First-principles data

We ran r2SCAN+rVV10 on monolayer GaS on RuAl(110) and found that its ideal work of separation (unrelaxed) is 1.33 J/m^2, its vertical separation d_z at the interface is 2.35 angstrom, its contact work function is 4.84 eV and its E_vac(with sheet) − E_vac(without sheet) is -0.435 eV.
When the Pd(110)/monolayer HfSe2 junction is calculated with r2SCAN+rVV10, the ideal work of separation (unrelaxed) is 1.40 J/m^2, the vertical separation d_z at the interface is 2.09 angstrom, the contact work function is 4.85 eV and the E_vac(with sheet) − E_vac(without sheet) is 0.207 eV.